Relaxed structures from a DFT study of these cases:
- a 2-atom Nb cluster on bare β-Si3N4(0001)
- a single Nb adatom on bare β-Si3N4(0001)
- a 3-atom Nb cluster on bare β-Si3N4(0001)
- a 4-atom Nb cluster on bare β-Si3N4(0001)
- a 5-atom Nb cluster on bare β-Si3N4(0001)
- a 6-atom Nb cluster on bare β-Si3N4(0001)

They can include metastable forms and reference structures, such as a clean host or a free molecule. Learned potentials proposed many of the starting structures, and made any amorphous part.

A slab (H18N60Nb5Si45, net moment 3 μB), relaxed in r2SCAN+rVV10 with the first 60 atoms held:
128
Lattice="13.1581 0 0 -6.5791 11.3953 0 0 0 25.8" pbc="T T F"
H 10.907 0.976 2
H 6.859 1.36 2
H 1.971 1.461 2
H 4.328 4.775 2
H 0.28 5.159 2
H 8.55 5.26 2
H -2.251 8.573 2
H 6.859 8.957 2
H 1.971 9.058 2
H 4.547 1.866 2.36
H -0.658 2.726 2.36
H 9.269 3.005 2.36
H -2.032 5.664 2.36
H 5.922 6.525 2.36
H 2.69 6.803 2.36
H 4.547 9.463 2.36
H -0.657 10.323 2.36
H -3.889 10.601 2.36
N 8.772 0 3.197
Si 10.487 0.212 3.197
Si 7.731 1.379 3.197
Si 1.52 2.207 3.197
N -0.204 2.392 3.197
N 4.609 2.426 3.197
N 8.752 2.779 3.197
N 2.193 3.798 3.197
Si 3.908 4.011 3.197
Si 1.152 5.177 3.197
Si 8.099 6.006 3.197
N -1.97 6.225 3.197
N 6.376 6.19 3.197
N 2.173 6.577 3.197
N -4.386 7.597 3.197
Si -2.672 7.809 3.197
Si 7.731 8.975 3.197
Si 1.52 9.804 3.197
N -0.204 9.989 3.197
N 4.609 10.023 3.197
N -4.406 10.375 3.197
N 4.386 0 4.649
N 10.985 1.02 4.649
N 1.97 1.372 4.649
N 6.782 1.406 4.649
Si 5.059 1.591 4.649
Si -1.152 2.42 4.649
Si 9.251 3.586 4.649
N -2.193 3.798 4.649
N 4.406 4.818 4.649
N 0.203 5.205 4.649
N 8.549 5.171 4.649
Si -1.52 5.39 4.649
Si 5.427 6.218 4.649
Si 2.672 7.384 4.649
N 4.386 7.597 4.649
N -2.173 8.617 4.649
N 1.97 8.969 4.649
N 6.782 9.003 4.649
Si 5.059 9.188 4.649
Si -1.152 10.017 4.649
Si -3.908 11.183 4.649
N 8.741 2.762 6.044
Si 10.484 0.185 6.088
Si 7.721 1.358 6.112
Si 1.528 2.207 6.111
N -0.199 2.408 6.069
N 4.653 2.408 6.141
N 2.203 3.796 6.099
Si 3.925 3.988 6.082
Si 1.2 5.2 6.051
Si 8.051 6.014 6.102
N -1.923 6.242 6.099
N 6.331 6.169 6.125
N 2.159 6.636 6.119
N -4.367 7.581 6.114
Si -2.668 7.814 6.084
Si 7.744 8.97 6.101
Si 1.488 9.787 6.085
N -0.248 9.943 6.136
N 4.65 10.017 6.118
N -4.395 10.383 6.116
N 2.178 11.374 6.116
Si 9.209 3.617 7.425
N 10.914 1.098 7.463
Si -1.183 2.424 7.47
N 4.241 4.905 7.486
N 0.236 5.128 7.501
N 8.539 5.175 7.525
Si -1.438 5.427 7.54
N 6.801 8.772 7.513
N 1.975 1.403 7.572
N 6.859 1.408 7.614
N -2.201 3.844 7.584
Si 5.374 6.222 7.621
N -2.23 8.565 7.628
N 2.066 9.047 7.558
Si 5.13 9.205 7.612
Si -3.928 11.19 7.627
N 4.382 0.006 7.702
Si 5.115 1.606 7.675
Si 2.657 7.405 7.667
N 4.381 7.643 7.726
Si -1.147 10.001 7.698
Si 1.354 5.184 8.78
Si -2.822 7.462 8.788
Si 1.443 10.071 8.767
N -0.267 2.492 8.904
N 8.962 2.81 8.895
Si 3.797 4.021 8.922
N 5.008 10.335 8.942
N -4.646 10.364 8.946
N 4.812 2.645 9.016
N 6.32 5.885 9.03
N -1.971 6.06 9.043
N 2.139 6.563 9.03
Si 7.69 8.845 9.05
N -0.144 10.031 9.039
Si 10.649 0.42 9.073
Si 7.827 1.485 9.098
Si 1.418 2.041 9.133
Si 8.021 5.709 9.144
N 8.904 0.048 9.23
N 2.111 3.732 9.233
N 8.727 7.409 9.278
Nb 10.484 3.979 9.781
Nb 6.7 10.964 9.857
Nb 5.936 4.134 10.069
Nb -1.172 2.174 10.618
Nb 8.017 3.383 10.753

A slab (H18N60Nb5Si45, net moment 1 μB), relaxed in r2SCAN+rVV10 with the first 60 atoms held:
128
Lattice="13.1581 0 0 -6.5791 11.3953 0 0 0 25.8" pbc="T T F"
H 10.907 0.976 2
H 6.859 1.36 2
H 1.971 1.461 2
H 4.328 4.775 2
H 0.28 5.159 2
H 8.55 5.26 2
H -2.251 8.573 2
H 6.859 8.957 2
H 1.971 9.058 2
H 4.547 1.866 2.36
H -0.658 2.726 2.36
H 9.269 3.005 2.36
H -2.032 5.664 2.36
H 5.922 6.525 2.36
H 2.69 6.803 2.36
H 4.547 9.463 2.36
H -0.657 10.323 2.36
H -3.889 10.601 2.36
N 8.772 0 3.197
Si 10.487 0.212 3.197
Si 7.731 1.379 3.197
Si 1.52 2.207 3.197
N -0.204 2.392 3.197
N 4.609 2.426 3.197
N 8.752 2.779 3.197
N 2.193 3.798 3.197
Si 3.908 4.011 3.197
Si 1.152 5.177 3.197
Si 8.099 6.006 3.197
N -1.97 6.225 3.197
N 6.376 6.19 3.197
N 2.173 6.577 3.197
N -4.386 7.597 3.197
Si -2.672 7.809 3.197
Si 7.731 8.975 3.197
Si 1.52 9.804 3.197
N -0.204 9.989 3.197
N 4.609 10.023 3.197
N -4.406 10.375 3.197
N 4.386 0 4.649
N 10.985 1.02 4.649
N 1.97 1.372 4.649
N 6.782 1.406 4.649
Si 5.059 1.591 4.649
Si -1.152 2.42 4.649
Si 9.251 3.586 4.649
N -2.193 3.798 4.649
N 4.406 4.818 4.649
N 0.203 5.205 4.649
N 8.549 5.171 4.649
Si -1.52 5.39 4.649
Si 5.427 6.218 4.649
Si 2.672 7.384 4.649
N 4.386 7.597 4.649
N -2.173 8.617 4.649
N 1.97 8.969 4.649
N 6.782 9.003 4.649
Si 5.059 9.188 4.649
Si -1.152 10.017 4.649
Si -3.908 11.183 4.649
N 8.741 2.754 6.043
Si 10.46 0.201 6.089
Si 7.706 1.359 6.12
Si 1.532 2.221 6.112
N -0.201 2.412 6.077
N 4.627 2.401 6.109
N 2.225 3.817 6.149
Si 3.94 3.997 6.073
Si 1.179 5.213 6.112
Si 8.054 6.014 6.096
N -1.945 6.215 6.109
N 6.337 6.196 6.105
N 2.194 6.613 6.117
N -4.364 7.575 6.129
Si -2.659 7.796 6.081
Si 7.737 8.959 6.104
Si 1.484 9.769 6.09
N -0.247 9.952 6.127
N 4.639 10.038 6.11
N -4.41 10.375 6.1
N 2.151 11.368 6.139
Si 9.243 3.583 7.436
N 10.846 1.14 7.455
Si -1.181 2.416 7.493
N 4.457 4.839 7.546
N 0.222 5.149 7.547
N 8.463 5.122 7.525
N 6.792 8.793 7.515
N 2.005 1.417 7.55
Si 5.013 1.535 7.62
N 6.787 1.488 7.618
Si -1.446 5.42 7.583
Si 5.441 6.357 7.638
N -2.207 8.571 7.601
N 2.027 8.989 7.558
Si 5.131 9.261 7.613
Si -3.961 11.194 7.588
N -2.21 3.83 7.664
Si 2.671 7.352 7.68
N 4.379 7.697 7.714
Si -1.149 9.987 7.672
N -2.232 11.35 7.664
Nb 6.58 3.801 8.415
Si 3.669 3.876 8.758
Si -2.804 7.523 8.797
Si 1.441 10.022 8.762
N -0.282 2.305 8.925
N 4.709 2.597 8.916
N 8.674 2.845 8.872
N -4.703 10.427 8.917
N 5.046 10.418 8.926
N 6.413 5.987 8.96
N -2.047 6.085 9.043
N 2.282 6.403 8.984
N -0.152 10.082 9.017
Si 10.611 0.444 9.068
Si 1.428 1.999 9.142
Si 1.147 5.203 9.074
Si 7.643 8.908 9.082
Si 7.723 1.35 9.237
Si 8.091 5.86 9.21
N 2.319 11.388 9.214
N 2.091 3.683 9.259
N 8.755 7.544 9.276
Nb 10.297 4.01 9.872
Nb 6.743 11.105 9.85
Nb 7.534 3.487 10.547
Nb 11.773 2.351 10.602

A slab (H18N60Nb5Si45, net moment 3 μB), relaxed in PBEsol with the first 60 atoms held:
128
Lattice="13.1581 0 0 -6.5791 11.3953 0 0 0 25.8" pbc="T T F"
H 10.907 0.976 2
H 6.859 1.36 2
H 1.971 1.461 2
H 4.328 4.775 2
H 0.28 5.159 2
H 8.55 5.26 2
H -2.251 8.573 2
H 6.859 8.957 2
H 1.971 9.058 2
H 4.547 1.866 2.36
H -0.658 2.726 2.36
H 9.269 3.005 2.36
H -2.032 5.664 2.36
H 5.922 6.525 2.36
H 2.69 6.803 2.36
H 4.547 9.463 2.36
H -0.657 10.323 2.36
H -3.889 10.601 2.36
N 8.772 0 3.197
Si 10.487 0.212 3.197
Si 7.731 1.379 3.197
Si 1.52 2.207 3.197
N -0.204 2.392 3.197
N 4.609 2.426 3.197
N 8.752 2.779 3.197
N 2.193 3.798 3.197
Si 3.908 4.011 3.197
Si 1.152 5.177 3.197
Si 8.099 6.006 3.197
N -1.97 6.225 3.197
N 6.376 6.19 3.197
N 2.173 6.577 3.197
N -4.386 7.597 3.197
Si -2.672 7.809 3.197
Si 7.731 8.975 3.197
Si 1.52 9.804 3.197
N -0.204 9.989 3.197
N 4.609 10.023 3.197
N -4.406 10.375 3.197
N 4.386 0 4.649
N 10.985 1.02 4.649
N 1.97 1.372 4.649
N 6.782 1.406 4.649
Si 5.059 1.591 4.649
Si -1.152 2.42 4.649
Si 9.251 3.586 4.649
N -2.193 3.798 4.649
N 4.406 4.818 4.649
N 0.203 5.205 4.649
N 8.549 5.171 4.649
Si -1.52 5.39 4.649
Si 5.427 6.218 4.649
Si 2.672 7.384 4.649
N 4.386 7.597 4.649
N -2.173 8.617 4.649
N 1.97 8.969 4.649
N 6.782 9.003 4.649
Si 5.059 9.188 4.649
Si -1.152 10.017 4.649
Si -3.908 11.183 4.649
N 8.738 2.756 6.045
Si 10.476 0.191 6.093
Si 7.713 1.351 6.122
Si 1.536 2.211 6.112
N -0.196 2.403 6.077
N 4.656 2.413 6.147
N 2.205 3.803 6.108
Si 3.929 3.996 6.092
Si 1.196 5.201 6.06
Si 8.057 6.008 6.112
N -1.921 6.245 6.104
N 6.333 6.168 6.131
N 2.156 6.639 6.127
N -4.365 7.578 6.126
Si -2.665 7.821 6.093
Si 7.739 8.961 6.11
Si 1.486 9.776 6.095
N -0.252 9.94 6.144
N 4.651 10.022 6.123
N -4.395 10.377 6.118
N 2.172 11.366 6.127
Si 9.21 3.599 7.437
N 10.887 1.114 7.468
Si -1.175 2.415 7.49
N 4.236 4.928 7.494
N 0.228 5.113 7.514
N 8.546 5.17 7.541
N 6.793 8.751 7.523
N 2.006 1.414 7.566
N 6.853 1.399 7.627
N -2.192 3.839 7.607
Si -1.449 5.429 7.554
Si 5.385 6.239 7.634
N -2.235 8.578 7.64
N 2.066 9.031 7.571
Si 5.13 9.223 7.621
Si -3.924 11.194 7.616
N 4.382 0.01 7.722
Si 5.113 1.617 7.687
Si 2.661 7.385 7.681
Si -1.141 10.007 7.711
N 4.381 7.657 7.756
Si 1.346 5.155 8.8
Si -2.848 7.465 8.79
Si 1.443 10.077 8.771
N -0.266 2.39 8.946
N 8.947 2.801 8.916
Si 3.793 4.05 8.944
N -4.699 10.393 8.935
N 5.064 10.393 8.94
N 4.841 2.677 9.029
Si 10.64 0.458 9.093
Si 7.8 1.469 9.134
Si 1.446 2.001 9.148
N 6.324 5.882 9.05
N -1.992 6.06 9.06
N 2.167 6.525 9.055
Si 7.644 8.853 9.087
N -0.148 10.044 9.067
Si 8.037 5.698 9.175
N 8.911 0.041 9.26
N 2.107 3.701 9.269
N 8.707 7.425 9.31
Nb 10.458 3.996 9.776
Nb 6.73 11.049 9.843
Nb 5.944 4.148 10.073
Nb -1.272 2.226 10.635
Nb 8.004 3.383 10.748

A slab (H18N60Nb5Si45, net moment 3 μB), relaxed in rev-vdW-DF2 with the first 60 atoms held:
128
Lattice="13.1581 0 0 -6.5791 11.3953 0 0 0 25.8" pbc="T T F"
H 10.907 0.976 2
H 6.859 1.36 2
H 1.971 1.461 2
H 4.328 4.775 2
H 0.28 5.159 2
H 8.55 5.26 2
H -2.251 8.573 2
H 6.859 8.957 2
H 1.971 9.058 2
H 4.547 1.866 2.36
H -0.658 2.726 2.36
H 9.269 3.005 2.36
H -2.032 5.664 2.36
H 5.922 6.525 2.36
H 2.69 6.803 2.36
H 4.547 9.463 2.36
H -0.657 10.323 2.36
H -3.889 10.601 2.36
N 8.772 0 3.197
Si 10.487 0.212 3.197
Si 7.731 1.379 3.197
Si 1.52 2.207 3.197
N -0.204 2.392 3.197
N 4.609 2.426 3.197
N 8.752 2.779 3.197
N 2.193 3.798 3.197
Si 3.908 4.011 3.197
Si 1.152 5.177 3.197
Si 8.099 6.006 3.197
N -1.97 6.225 3.197
N 6.376 6.19 3.197
N 2.173 6.577 3.197
N -4.386 7.597 3.197
Si -2.672 7.809 3.197
Si 7.731 8.975 3.197
Si 1.52 9.804 3.197
N -0.204 9.989 3.197
N 4.609 10.023 3.197
N -4.406 10.375 3.197
N 4.386 0 4.649
N 10.985 1.02 4.649
N 1.97 1.372 4.649
N 6.782 1.406 4.649
Si 5.059 1.591 4.649
Si -1.152 2.42 4.649
Si 9.251 3.586 4.649
N -2.193 3.798 4.649
N 4.406 4.818 4.649
N 0.203 5.205 4.649
N 8.549 5.171 4.649
Si -1.52 5.39 4.649
Si 5.427 6.218 4.649
Si 2.672 7.384 4.649
N 4.386 7.597 4.649
N -2.173 8.617 4.649
N 1.97 8.969 4.649
N 6.782 9.003 4.649
Si 5.059 9.188 4.649
Si -1.152 10.017 4.649
Si -3.908 11.183 4.649
Si 10.479 0.193 6.1
Si 7.712 1.356 6.129
Si 1.533 2.208 6.119
N -0.2 2.401 6.086
N 8.74 2.761 6.055
N 2.205 3.8 6.109
Si 3.93 3.997 6.097
Si 1.196 5.2 6.066
Si 8.057 6.004 6.12
N -1.922 6.241 6.11
N 6.331 6.165 6.137
N 2.157 6.639 6.132
N -4.367 7.577 6.126
Si -2.666 7.818 6.096
Si 7.738 8.962 6.115
Si 1.486 9.78 6.098
N -0.252 9.943 6.149
N 4.654 10.022 6.13
N -4.397 10.38 6.124
N 2.173 11.37 6.127
N 4.659 2.413 6.153
N 10.886 1.108 7.487
Si -1.172 2.408 7.508
Si 9.21 3.596 7.456
N 4.234 4.924 7.508
N 0.232 5.116 7.524
N 6.799 8.754 7.537
N 1.999 1.417 7.581
N 6.855 1.4 7.641
N -2.189 3.837 7.627
N 8.546 5.17 7.556
Si -1.446 5.43 7.563
Si 5.383 6.235 7.645
N -2.237 8.577 7.644
N 2.059 9.036 7.579
Si 5.134 9.222 7.632
Si -3.926 11.197 7.626
N 4.381 0.01 7.729
Si 5.114 1.619 7.699
Si 2.657 7.394 7.689
Si -1.145 10.002 7.72
N 4.38 7.657 7.761
Si 1.329 5.178 8.832
Si -2.821 7.482 8.827
Si 1.436 10.048 8.809
N 8.942 2.798 8.937
N -0.274 2.37 8.977
N 4.826 2.671 9.048
Si 3.787 4.048 8.961
N -4.691 10.389 8.95
N 5.065 10.384 8.963
Si 10.631 0.44 9.112
N 6.323 5.888 9.069
N -1.971 6.069 9.075
N 2.156 6.548 9.073
Si 7.65 8.847 9.107
N -0.161 10.024 9.087
Si 7.794 1.463 9.162
Si 1.451 2.009 9.173
Si 8.036 5.707 9.193
N 8.901 0.024 9.273
N 2.096 3.719 9.281
N 8.723 7.428 9.32
Nb 10.465 4.003 9.819
Nb 6.742 11.043 9.881
Nb 5.926 4.155 10.121
Nb 11.864 2.219 10.683
Nb 7.999 3.382 10.792

A slab (H18N60Nb5Si45, net moment 1 μB), relaxed in PBEsol with the first 60 atoms held:
128
Lattice="13.1581 0 0 -6.5791 11.3953 0 0 0 25.8" pbc="T T F"
H 10.907 0.976 2
H 6.859 1.36 2
H 1.971 1.461 2
H 4.328 4.775 2
H 0.28 5.159 2
H 8.55 5.26 2
H -2.251 8.573 2
H 6.859 8.957 2
H 1.971 9.058 2
H 4.547 1.866 2.36
H -0.658 2.726 2.36
H 9.269 3.005 2.36
H -2.032 5.664 2.36
H 5.922 6.525 2.36
H 2.69 6.803 2.36
H 4.547 9.463 2.36
H -0.657 10.323 2.36
H -3.889 10.601 2.36
N 8.772 0 3.197
Si 10.487 0.212 3.197
Si 7.731 1.379 3.197
Si 1.52 2.207 3.197
N -0.204 2.392 3.197
N 4.609 2.426 3.197
N 8.752 2.779 3.197
N 2.193 3.798 3.197
Si 3.908 4.011 3.197
Si 1.152 5.177 3.197
Si 8.099 6.006 3.197
N -1.97 6.225 3.197
N 6.376 6.19 3.197
N 2.173 6.577 3.197
N -4.386 7.597 3.197
Si -2.672 7.809 3.197
Si 7.731 8.975 3.197
Si 1.52 9.804 3.197
N -0.204 9.989 3.197
N 4.609 10.023 3.197
N -4.406 10.375 3.197
N 4.386 0 4.649
N 10.985 1.02 4.649
N 1.97 1.372 4.649
N 6.782 1.406 4.649
Si 5.059 1.591 4.649
Si -1.152 2.42 4.649
Si 9.251 3.586 4.649
N -2.193 3.798 4.649
N 4.406 4.818 4.649
N 0.203 5.205 4.649
N 8.549 5.171 4.649
Si -1.52 5.39 4.649
Si 5.427 6.218 4.649
Si 2.672 7.384 4.649
N 4.386 7.597 4.649
N -2.173 8.617 4.649
N 1.97 8.969 4.649
N 6.782 9.003 4.649
Si 5.059 9.188 4.649
Si -1.152 10.017 4.649
Si -3.908 11.183 4.649
N 8.728 2.735 6.042
Si 10.433 0.205 6.096
Si 1.548 2.223 6.125
N -0.192 2.425 6.081
N 4.601 2.398 6.097
Si 3.973 4.008 6.082
Si 1.169 5.202 6.13
Si 8.086 6.026 6.092
N -1.944 6.225 6.112
N 6.383 6.262 6.072
N 2.199 6.599 6.113
Si -2.643 7.817 6.099
Si 7.734 8.953 6.112
Si 1.47 9.718 6.127
N -0.259 9.949 6.145
N 4.62 10.04 6.114
N -4.406 10.367 6.106
Si 7.662 1.351 6.154
N 2.242 3.828 6.211
N -4.343 7.588 6.152
N 2.117 11.336 6.204
Si 9.223 3.57 7.44
N 4.572 4.91 7.449
N 10.812 1.157 7.456
Si -1.189 2.412 7.494
N 8.461 5.123 7.52
N 6.774 8.77 7.522
N 2.004 1.402 7.554
N 0.21 5.187 7.574
Si -1.471 5.428 7.594
Si 5.516 6.412 7.605
N -2.196 8.597 7.629
N 1.988 8.87 7.632
Si 5.122 9.291 7.626
Si -3.971 11.183 7.601
N 4.329 0.002 7.721
N 6.724 1.542 7.652
Si 4.918 1.64 7.677
N 10.94 3.828 7.671
Si 2.744 7.237 7.669
Si -1.153 10.04 7.698
N 4.395 7.712 7.758
Nb 6.521 3.837 8.402
Si 3.476 4.246 8.704
N 2.55 5.921 8.828
Si -2.832 7.534 8.805
Si 1.456 10.045 8.764
N -0.305 2.227 8.938
N 4.609 2.859 8.851
N 8.63 2.864 8.892
N -4.751 10.431 8.929
N 5.043 10.456 8.93
N 6.422 5.982 8.971
N -0.14 10.161 9.037
Si 10.601 0.497 9.096
N -2.093 6.073 9.06
Si 7.595 8.901 9.119
N 8.897 0.018 9.247
Si 1.431 1.937 9.159
Si 1.043 5.055 9.164
Si 8.111 5.838 9.222
Si 7.66 1.357 9.276
N 2.012 3.578 9.328
N 8.732 7.548 9.314
Nb 10.274 4.014 9.842
Nb 6.718 11.129 9.855
Nb 11.779 2.371 10.592
Nb 7.547 3.534 10.558

A slab (H18N60Nb5Si45, net moment 1 μB), relaxed in rev-vdW-DF2 with the first 60 atoms held:
128
Lattice="13.1581 0 0 -6.5791 11.3953 0 0 0 25.8" pbc="T T F"
H 10.907 0.976 2
H 6.859 1.36 2
H 1.971 1.461 2
H 4.328 4.775 2
H 0.28 5.159 2
H 8.55 5.26 2
H -2.251 8.573 2
H 6.859 8.957 2
H 1.971 9.058 2
H 4.547 1.866 2.36
H -0.658 2.726 2.36
H 9.269 3.005 2.36
H -2.032 5.664 2.36
H 5.922 6.525 2.36
H 2.69 6.803 2.36
H 4.547 9.463 2.36
H -0.657 10.323 2.36
H -3.889 10.601 2.36
N 8.772 0 3.197
Si 10.487 0.212 3.197
Si 7.731 1.379 3.197
Si 1.52 2.207 3.197
N -0.204 2.392 3.197
N 4.609 2.426 3.197
N 8.752 2.779 3.197
N 2.193 3.798 3.197
Si 3.908 4.011 3.197
Si 1.152 5.177 3.197
Si 8.099 6.006 3.197
N -1.97 6.225 3.197
N 6.376 6.19 3.197
N 2.173 6.577 3.197
N -4.386 7.597 3.197
Si -2.672 7.809 3.197
Si 7.731 8.975 3.197
Si 1.52 9.804 3.197
N -0.204 9.989 3.197
N 4.609 10.023 3.197
N -4.406 10.375 3.197
N 4.386 0 4.649
N 10.985 1.02 4.649
N 1.97 1.372 4.649
N 6.782 1.406 4.649
Si 5.059 1.591 4.649
Si -1.152 2.42 4.649
Si 9.251 3.586 4.649
N -2.193 3.798 4.649
N 4.406 4.818 4.649
N 0.203 5.205 4.649
N 8.549 5.171 4.649
Si -1.52 5.39 4.649
Si 5.427 6.218 4.649
Si 2.672 7.384 4.649
N 4.386 7.597 4.649
N -2.173 8.617 4.649
N 1.97 8.969 4.649
N 6.782 9.003 4.649
Si 5.059 9.188 4.649
Si -1.152 10.017 4.649
Si -3.908 11.183 4.649
Si 10.436 0.207 6.101
Si 1.543 2.218 6.131
N -0.198 2.421 6.092
N 4.602 2.398 6.104
N 8.732 2.741 6.054
Si 3.97 4.008 6.085
Si 1.17 5.205 6.129
Si 8.086 6.016 6.106
N -1.944 6.221 6.118
N 6.38 6.253 6.078
N 2.203 6.599 6.117
Si -2.647 7.814 6.102
Si 7.735 8.954 6.117
Si 1.469 9.723 6.13
N 4.625 10.041 6.119
N -4.405 10.371 6.112
Si 7.664 1.355 6.16
N 2.237 3.826 6.206
N -4.347 7.583 6.151
N -0.261 9.952 6.152
N 2.121 11.34 6.199
N 10.814 1.147 7.473
Si -1.184 2.401 7.517
Si 9.228 3.567 7.463
N 4.551 4.91 7.459
N 8.466 5.121 7.548
N 6.786 8.783 7.536
N 1.996 1.407 7.57
N 0.216 5.198 7.585
Si -1.471 5.43 7.604
Si 5.511 6.404 7.609
N -2.204 8.594 7.632
N 1.979 8.871 7.636
Si 5.132 9.293 7.634
Si -3.974 11.187 7.612
N 4.329 0.002 7.731
N 6.726 1.533 7.666
Si 4.924 1.638 7.686
N -2.208 3.825 7.69
Si 2.748 7.254 7.672
Si -1.161 10.03 7.709
N 4.401 7.715 7.752
Nb 6.533 3.834 8.465
Si 3.5 4.244 8.743
Si -2.809 7.548 8.842
Si 1.439 10.003 8.808
N 4.605 2.847 8.877
N 8.64 2.844 8.914
N 2.557 5.962 8.858
N -0.31 2.22 8.975
N 6.415 5.996 8.982
N -4.741 10.433 8.951
N 5.045 10.442 8.955
Si 10.587 0.468 9.107
Si 1.072 5.088 9.147
N -2.07 6.084 9.078
Si 7.604 8.903 9.141
N -0.161 10.118 9.064
Si 1.432 1.947 9.184
Si 7.65 1.337 9.309
N 2.008 3.601 9.34
Si 8.101 5.85 9.279
N 8.746 7.555 9.327
N 2.304 11.382 9.254
Nb 10.282 4.008 9.893
Nb 6.728 11.128 9.902
Nb 11.746 2.325 10.648
Nb 7.599 3.506 10.628

A slab (H18N60Nb6Si45), relaxed in r2SCAN+rVV10 with the first 60 atoms held:
129
Lattice="13.1581 0 0 -6.5791 11.3953 0 0 0 25.8" pbc="T T F"
H 10.907 0.976 2
H 6.859 1.36 2
H 1.971 1.461 2
H 4.328 4.775 2
H 0.28 5.159 2
H 8.55 5.26 2
H -2.251 8.573 2
H 6.859 8.957 2
H 1.971 9.058 2
H 4.547 1.866 2.36
H -0.658 2.726 2.36
H 9.269 3.005 2.36
H -2.032 5.664 2.36
H 5.922 6.525 2.36
H 2.69 6.803 2.36
H 4.547 9.463 2.36
H -0.657 10.323 2.36
H -3.889 10.601 2.36
N 8.772 0 3.197
Si 10.487 0.212 3.197
Si 7.731 1.379 3.197
Si 1.52 2.207 3.197
N -0.204 2.392 3.197
N 4.609 2.426 3.197
N 8.752 2.779 3.197
N 2.193 3.798 3.197
Si 3.908 4.011 3.197
Si 1.152 5.177 3.197
Si 8.099 6.006 3.197
N -1.97 6.225 3.197
N 6.376 6.19 3.197
N 2.173 6.577 3.197
N -4.386 7.597 3.197
Si -2.672 7.809 3.197
Si 7.731 8.975 3.197
Si 1.52 9.804 3.197
N -0.204 9.989 3.197
N 4.609 10.023 3.197
N -4.406 10.375 3.197
N 4.386 0 4.649
N 10.985 1.02 4.649
N 1.97 1.372 4.649
N 6.782 1.406 4.649
Si 5.059 1.591 4.649
Si -1.152 2.42 4.649
Si 9.251 3.586 4.649
N -2.193 3.798 4.649
N 4.406 4.818 4.649
N 0.203 5.205 4.649
N 8.549 5.171 4.649
Si -1.52 5.39 4.649
Si 5.427 6.218 4.649
Si 2.672 7.384 4.649
N 4.386 7.597 4.649
N -2.173 8.617 4.649
N 1.97 8.969 4.649
N 6.782 9.003 4.649
Si 5.059 9.188 4.649
Si -1.152 10.017 4.649
Si -3.908 11.183 4.649
N 8.777 0.002 6.129
Si 10.484 0.214 6.083
Si 7.73 1.394 6.118
Si 1.49 2.197 6.081
N -0.241 2.346 6.126
N 4.619 2.414 6.096
N 8.767 2.788 6.108
N 2.166 3.795 6.137
Si 3.901 3.986 6.099
Si 1.139 5.185 6.125
Si 8.109 6.009 6.111
N -1.94 6.195 6.116
N 6.38 6.204 6.076
N 2.184 6.569 6.061
N -4.367 7.606 6.136
Si -2.634 7.781 6.119
Si 7.771 8.996 6.057
Si 1.487 9.818 6.095
N -0.232 9.986 6.096
N 4.645 10.035 6.096
N -4.42 10.424 6.115
Si 2.679 7.432 7.438
N 4.38 4.834 7.511
Si 5.42 6.186 7.502
N 6.805 8.95 7.512
N 2.01 8.993 7.508
Si 5.12 9.219 7.547
N 4.364 0.007 7.629
N 10.947 0.952 7.619
N 6.784 1.327 7.557
N 2.043 1.447 7.554
Si 5.068 1.577 7.572
Si 9.267 3.599 7.587
N -2.173 3.783 7.628
N 8.544 5.187 7.566
N 0.268 5.316 7.645
Si -1.509 5.386 7.64
N 4.411 7.625 7.589
N -2.204 8.601 7.585
Si -1.201 10.03 7.564
Si -3.935 11.205 7.649
Si -1.143 2.382 7.677
Si 1.418 2.479 8.762
Si 7.934 8.997 8.777
Si 3.748 11.289 8.805
N 6.302 6.257 8.945
N 2.441 6.605 8.918
N -0.176 9.768 8.888
N -0.169 2.426 9.035
N 4.651 2.474 8.958
N 8.713 2.761 8.971
N -1.944 6.327 8.969
N 4.541 9.839 9.048
N -4.418 10.364 9.023
Si 7.633 1.402 9.111
Si 4.041 4.108 9.097
Si 8.006 5.882 9.099
Si 1.515 9.614 9.134
N 2.264 3.865 9.238
Si 1.24 5.32 9.159
Si -2.804 7.814 9.17
N 8.641 7.548 9.284
Nb -0.453 7.806 9.316
N 2.136 11.313 9.283
Nb 3.978 7.688 9.864
Nb 7.936 3.665 10.619
Nb 5.695 2.611 10.662
Nb 5.822 5.335 10.666
Nb 1.577 7.403 10.699
